First-principles data

CsKBrI (space group R3m, No. 160), +1% uniaxial strain along [0001] by r²SCAN -> static dielectric constant κ 5.2